Task: estimate the DFT-PBE result for rock-salt SiC (Fm3̄m, No. 225) (remark: doubtful: it includes the strain energy of another functional's geometry).
Answer: ΔE relative to P3m1 770.7 meV atom⁻¹